Computed values

At the r2SCAN+rVV10 level, the reaction Zn-O-H* + Ti(OMe)4 → Zn-O-Ti(OMe)3* + MeOH (next cycle's ligand exchange; following O-H* + ZnMe2 → O-ZnMe* + CH4 and then O-ZnMe* + H2O → O-Zn(OH)* + CH4; the grafted Zn is bonded to one O and one OH of the surface) on α-cristobalite SiO2(101) with 4.9 single silanols per nm² (1.63 nm² cell) shows an E_HOMO − E_vac of the slab before the reaction step of -7.45 eV, a vacuum-referenced LUMO level of the slab prior to the reaction of -1.85 eV and a surface-normal dipole of the simulation cell at the TS minus that of the surface before reaction (positive outwards) of 0.79 e Å.
At the r²SCAN level, the (310) surface of C (Fd-3m) (18.0 Å slab, relaxed in the 1×1 cell, a cut that shares one atomic plane's atoms between the two sides, for the outermost C atom) shows a z − z_bulk (z along the outward surface normal) of -0.35 Å, a magnitude of the lateral shift from the unrelaxed bulk position of 0.49 Å, a net Bader charge of 0.00 e and a nearest-neighbor C-C distance of 1.411 Å.
According to HISS, a near-interface O vacancy in polar-face SiO2/4H-SiC interface model 3 (0.6 Å into the amorphous SiO2 from interface 2, the C face, (000-1), of 4H-SiC against SiO2, at a site bonded to 1 C + 1 Si) (remark: one site in one model; shallow levels aren't counted) has a lowest-energy charge state throughout the 4H-SiC gap of 0.00 e.
According to r²SCAN, B on Ge's site next to interstitial O in zinc-blende SiGe (F-43m) (an ordered alloy, charge -1, Cs symmetry, local vibrational mode: the 6th highest of 11, mostly of atoms other than the defect's O and B) has a wave number within the harmonic approximation of 422 cm^-1.
At the PBEsol ΔSCF on r2SCAN+rVV10 geometries level, a surface Hf atom (bonded to 6 O, and to F of the adsorbate; 1.1 Å below the adsorbate-free surface's top heavy atom) beside reacted MoF6 (split into F5MoO (with O from the slab, on Hf) and F (on Hf)) on hydroxylated (001) surface of monoclinic HfO2 with 7.6 bridging OH groups per nm² (adsorbate coverage of 0.95 per nm²) (remark: its lab check passed, but had no case like this; other products may be lower; less sure for a transition metal in a compound) shows a ΔBE(Hf 4f7/2) vs. the substrate peak of 0.01 eV.
At the RPBE level, Ag diffusion along the (11-21)[1-100] symmetric tilt grain boundary in hcp Ru (remark: the same calculation in r2SCAN missed its lab check) shows an E_segr vs the solute in its ground-state site in bulk Ru (<0 = bound) of -0.45 eV.
According to r2SCAN+rVV10, the band of the antisymmetric Si-H stretch of SiH3 bonded to Si (one mode per cell) at the reacting site after the step SiH3Cl(g) → SiH3* + Cl* (at two bonded surface atoms (bare Si and bare Si)) on otherwise H-covered Si(110) (1.3 nm² cell) (remark: not checked against measurements; the product may have lower forms) has an I_IR per cell (E ⊥ surface) of 6.0 km/mol.
According to r2SCAN+rVV10, Al/H co-substituted tetragonal Hf0.5Zr0.5O2 of space group P42/nmc, with Al on 6.25% of cation sites and H on 3.12% of anion sites (zero external stress, random alloy modelled by one Hf15Zr15Al2O62H2 SQS) (remark: the tetragonal cell is distorted, and is tetragonal only on average) has an average volume per cation of 33.17 Å³.
At the r2SCAN+rVV10 level, the reaction AsH3(g) + Cl* → AsH2* + HCl(g) (exchange with a surface group; the molecule's H atom bonds to the surface group's Cl atom, and the rest of the molecule stays on the surface) at a surface In atom on otherwise bare InP(111)A-(2 × 2) surface (neighbouring P capped by H, 1.80 nm² simulation cell) (remark: the saddle may be that of another motion) shows a zero-point correction to E_a from the adsorbed state of -0.05 eV and a ΔZPE of the transition state relative to the separated reactants of 0.00 eV.
At the PBEsol level, the band of the up-and-down vibration of H bonded to three Mo (mixed with the in-plane vibration of H bonded to three Mo; one mode per cell) at the reacting site after the step aniline → NHPh* + H* (aniline dissociates at a bond to H) on Mo(110) (clean) (computational cell 1.1 nm² in area) (remark: such values missed their lab check in r2SCAN+rVV10; the product may have lower forms) shows a wave number (harmonic) of 1147 cm^-1.
At the HSE06 on r2SCAN geometries level, a Ga atom (bonded to 4 O; 3.85 Å from the defect) at interstitial H (charge -1; as H on metal; nearest metals Zn at 1.6 Å, Zn at 1.7 Å, Zn at 2.9 Å, Zn at 3.1 Å and Zn at 3.2 Å) in a-InGaZnO (In:Ga:Zn = 1:3:6) (remark: such values missed their lab check; a learned potential made the glass; usually not the lowest form at this charge; includes a lasting rearrangement of the glass) shows a ⁷¹Ga QCC (C_Q) of 5.4 MHz.
At the r2SCAN ΔSCF on r2SCAN+rVV10 geometries level, a surface Ti atom (bonded to 8 Si, and to O of the adsorbate; 0.1 Å above the adsorbate-free surface's top heavy atom) beside reacted SiMe3(OMe) (split into C3H9Si (on Si and Ti) and CH3O (on Ti)) on clean (001) face of TiSi2 in the C54 structure (adsorbate coverage of 0.64 per nm²) (remark: its lab check passed, but had no case like this; the thin slab distorts; the surface is metastable, as it has a lower form; other products may be lower) shows a ΔBE(Ti 2p3/2) vs. the substrate peak of 1.03 eV, an initial-state contribution to the Ti 2p3/2 core-level shift relative to the substrate peak of 1.18 eV and a screening component of the substrate-referenced titanium 2p3/2 binding-energy shift of -0.15 eV.
At the rev-vdW-DF2 level, the band of the symmetric N-H stretch of NH2 bonded to two Ir (2 modes per cell) at the reacting site after the step N2H4 → NH2* + NH2* (N2H4 dissociates at its N-N bond) on Ir(111) (clean) (computational cell 1.0 nm² in area) (remark: not checked against measurements; the product may have lower forms) shows an I_IR per cell (E ⊥ surface) of 0.4 km/mol.
At the r2SCAN + T-matrix and Boltzmann transport level, N on Se's site in zinc-blende ZnSe (F-43m) (charge -1, no free-carrier scattering) (remark: this method missed its lab check on dopants that give free carriers; the defect's scattering is probably a little low) shows a lattice thermal conductivity (LTC) with 1 × 10^17 defects/cm^3 at room temperature of 18.2 W/(m·K), a κ_L at room temperature with 1 × 10¹⁸ defects/cm³ of 18.1 W/(m·K), a κ_lat(300 K) at a defect concentration of 1×10¹⁹ cm⁻³ of 17.6 W/(m·K), a κ_L at room temperature with 1 × 10²⁰ defects/cm³ of 14.6 W/(m·K) and a phonon heat conductivity for 1 × 10²¹ defects per cubic centimeter at room temperature of 8.16 W/(m·K).
According to ωB97M-V/SMD//B3LYP-D4 with no outer waters, the aqueous [Pb(C5H7O2)(OH)] complex (distorted trigonal pyramidal, singlet, ligand bound by 2 carbonyl O; ligand, in any protonation state: acetylacetonate) has an energy of the highest occupied molecular orbital of -8.759 eV, an energy of the lowest unoccupied molecular orbital (which may be diffuse) of 0.717 eV, a ΔE_solv (continuum model) of -87.6 kJ mol⁻¹ and a dipole moment μ of 4.80 D.
According to optB88-vdW//rev-vdW-DF2, the reaction IrF6* + Al* → IrF5* + AlF* on Al/Ir-terminated IrAl(110) precovered with 3.9 Al per nm² (slab area 1.02 × 10⁻¹⁴ cm² per cell) (remark: the same calculation in rev-vdW-DF2 missed its lab check on clean surfaces' barriers; an adsorbed state may be short-lived; it may split as it lands; the saddle is mainly another motion than the bond's breaking; further bonds break past the saddle) has an activation barrier with respect to the separately adsorbed reactants of 0.32 eV.